Calculated properties

Task: estimate the r2SCAN result for the (0001) face of Ac$_{4}$IrCTeI (space group P3m1).
Answer: surface energy 0.34 J/m²

Task: estimate the r2SCAN result for the (111) surface of La2MgC4 (space group P4/mbm).
Answer: surface energy 1.14 J/m²

Q: What does r2SCAN+rVV10 give for the (211) face of SrTe$_{3}$O$_{8}$ (space group P4$_{2}$/m)?
A: The surface energy is 0.91 J/m².

Q: What does r2SCAN give for the (130) surface of HfGeBr4Cl2 (space group Cm)?
A: The surface energy is 0.02 J/m².

Q: What does r2SCAN+rVV10 give for the (0001) face of Th$_{2}$SCl$_{2}$ (space group R$\bar{3}$m)?
A: The surface energy is 0.13 J/m².

Task: estimate the r2SCAN+rVV10 result for the (130) surface of CsLa2Ag3Te5 (space group Cmcm).
Answer: surface energy 0.42 J/m²

Task: estimate the r2SCAN result for the (111) surface of Ga4GeAs3 (space group P-43m).
Answer: surface energy 0.67 J/m²

Q: What does r2SCAN give for the (101) face of Ba$_{2}$Sc$_{2}$O$_{5}$ (space group P4/mmm)?
A: The surface energy is 0.84 J/m².

Task: estimate the r2SCAN+rVV10 result for the (211) surface of SnPo (space group Fm-3m).
Answer: surface energy 0.43 J/m²

Task: estimate the r2SCAN result for the (211) face of Cs$_{2}$PaUO$_{6}$ (space group Fm$\bar{3}$m).
Answer: surface energy 0.92 J/m²

Task: estimate the r2SCAN result for the (112) face of Ca$_{11}$Fe$_{2}$N$_{10}$ (space group Cm) (remark: may be polar).
Answer: surface energy 0.87 J/m²

Task: estimate the r2SCAN result for the (111) surface of KTaSi2O7 (space group P4bm) (remark: perhaps lowered by a distortion).
Answer: surface energy 1.46 J/m²

Task: estimate the r2SCAN result for the (11$\bar{2}$0) face of TlLaSn$_{3}$Se$_{5}$ (space group R3m).
Answer: surface energy 0.40 J/m²

Task: estimate the r2SCAN result for the (011) face of CsRb$_{8}$AuO (space group Cmcm).
Answer: surface energy 0.09 J/m²

Q: What does r2SCAN give for the (001) face of NaCdSb (space group Pbca)?
A: The surface energy is 0.35 J/m².

Task: estimate the r2SCAN result for the (201) face of silicon monophosphide (space group C2/m).
Answer: surface energy 0.79 J/m²

Task: estimate the r2SCAN result for the (100) face of CuAlSi$_{2}$As$_{4}$ (space group I$\bar{4}$).
Answer: surface energy 0.92 J/m²

Task: estimate the r2SCAN result for the (113) tetragonal Bi2AlSr2LiH2 surface (space group P-4m2, #115).
Answer: surface energy 0.60 J/m²

Task: estimate the r2SCAN+rVV10 result for the (01$\bar{1}$2) face of Bi$_{2}$Sb$_{2}$Te (space group R$\bar{3}$m) (remark: perhaps lowered by a distortion).
Answer: surface energy 0.39 J/m²

Q: What does r2SCAN give for the (01$\bar{1}$1) face of AlGe$_{2}$Si$_{2}$As (space group P3m1) (remark: may be polar)?
A: The surface energy is 1.28 J/m².

Task: estimate the r2SCAN result for the (221) face of L21 Ni$_{2}$ZrAl (no spin).
Answer: surface energy 2.07 J/m²

Task: estimate the r2SCAN result for the (001) surface of NaLiGeP2 (space group P2/m).
Answer: surface energy 0.48 J/m²

Task: estimate the r2SCAN result for the (211) surface of TlBa2NbO6 (space group I4/m).
Answer: surface energy 1.04 J/m²

Q: What does r2SCAN give for the (210) face of ThCoSb (space group F$\bar{4}$3m) (no spin) (remark: may be polar)?
A: The surface energy is 1.26 J/m².

Q: What does r2SCAN give for the (100) face of half-Heusler HfCoBi (no spin) (remark: may be polar)?
A: The surface energy is 1.97 J/m².

Task: estimate the r2SCAN result for the (011) face of YOsBeB (space group Pna2$_{1}$) (remark: may be polar).
Answer: surface energy 1.98 J/m²

Q: What does r2SCAN+U give for a (1 4 0) slab of orthorhombic TlFeO3 (space group Pnma)?
A: The surface energy is 1.10 J/m².

Task: estimate the r2SCAN result for the (10$\bar{1}$) face of In$_{3}$Se$_{2}$S$_{2}$ (space group C2/m).
Answer: surface energy 0.26 J/m²

Q: What does r2SCAN+rVV10 give for the (111) face of Ti$_{3}$Ru$_{3}$AsP$_{2}$ (space group Cm)?
A: The surface energy is 2.11 J/m².

Task: estimate the r2SCAN+rVV10 result for the (001) face of IrAsS (space group Pbca).
Answer: surface energy 1.28 J/m²

Task: estimate the r2SCAN+D3 result for the (0001) face of Mo$_{4}$BS$_{8}$Br$_{3}$ (space group P$\bar{6}$).
Answer: surface energy 0.14 J/m²

Task: estimate the r2SCAN result for the (210) face of cobalt(IV) oxide (space group Pnma).
Answer: surface energy 0.94 J/m²